crystal  space group  case  theory  remark  result
α-quartz silica  No. 154  arsenic-on-silicon substitution next to a carbon-on-silicon substitution, charge +1, C1 symmetry, local vibrational mode: the highest of 2  r2SCAN  its lab check passed, but had no case like this  harmonic vibrational frequency 1515 cm⁻¹; harmonic frequency with ¹³C substituted for ¹²C at the defect C atom 1475 cm⁻¹; ω$_{harm}$ (¹⁶O→¹⁸O, one O at 1.28 Å from defect C) 1502 cm⁻¹
monoclinic hafnium oxide  No. 14  carbon-on-oxygen substitution next to hydrogen at an interstitial site, charge +1, at a 3-fold site of O, C1 symmetry, local vibrational mode: the highest of 3, mainly a stretch of C-H  RPBE at r2SCAN's lattice  -  harmonic vibrational frequency 3110 cm⁻¹
(2×1)-reconstructed Si(100) surface with each dimer capped by one NH$_2$ and one H and all NH$_2$ on the same side of the row  -  band of the N-H stretch of NH bonded to Hf and Si (one mode per cell) at the reacting site after the step N-H* + HfCl4 → N-HfCl3* + HCl, in-plane cell area of 1.2 nm²  rev-vdW-DF2  the product may have lower forms  harmonic frequency 3314 cm⁻¹
β-Si$_3$N$_4$(0001) covered with NH$_2$ (6.0 nm⁻²) and NH (6.0 nm⁻²)  -  band of the antisymmetric Si-N stretch of NH bonded to two Si (mixed with the bend of NH bonded to two Si; one mode per cell) at the reacting site after the step N-H* + MoF6 → N-MoF5* + HF, in-plane cell area of 1.5 nm²  r2SCAN+rVV10  such values missed their lab check in r2SCAN+rVV10; the product may have lower forms; less sure, as it couples to atoms that were held  harmonic frequency 942 cm⁻¹